Calculated properties

According to MACE-MPA-0 (machine-learned potential), V2FePt5 (P-4m2, No. 115) has a Hill-averaged shear modulus GH of 109.0 GPa, a Young's modulus (Voigt–Reuss–Hill average) of 282.6 GPa, a c11 of 334.5 GPa, a c12 of 196.9 GPa, a c13 of 172.9 GPa and a c33 of 335.3 GPa.
At the MACE-MPA-0 (machine-learned potential) level, CaPdGe (P2_1/c, No. 14) shows a Hill-averaged shear modulus GH of 26.46 GPa, a Young's modulus (Voigt–Reuss–Hill average) of 68.76 GPa, a ν_VRH of 0.299, a longitudinal wave velocity of the polycrystalline aggregate of 3.991 km s⁻¹, a transverse acoustic velocity vT in polycrystalline form of 2.135 km s⁻¹ and a Debye characteristic temperature from elastic data of 257.8 K.
At the PET-OMat-S (machine-learned potential) level, WCo3Si5 (I-4m2) shows a Hill-averaged shear modulus GH of 72.68 GPa, a Young's modulus (Voigt–Reuss–Hill average) of 191.5 GPa, a c11 of 288.6 GPa, a c12 of 104.3 GPa, a c13 of 131.5 GPa and a c33 of 260.9 GPa.
At the PET-OMAD-S (machine-learned potential) level, CaRu2BSi2 (P4/mmm) shows a Hill-averaged shear modulus GH of 101.0 GPa, a Young's modulus (Voigt–Reuss–Hill average) of 247.8 GPa, a c11 of 378.0 GPa, a c12 of 85.73 GPa, a c13 of 50.29 GPa and a c33 of 262.5 GPa.